Simulation summary

Q: What does PBEsol give for the (010) surface of Sc2AgGa2 (space group No. 12) (6.3 Å film)?
A: The surface energy is 1.6 J m-2.

Q: What does optB88-vdW give for a bismuth-for-tin substitution (site 1 of 2) in ZrSnS4 (space group No. 1) (1 in 4)?
A: The calculated highest occupied to lowest unoccupied eigenvalue gap is 0.000 eV.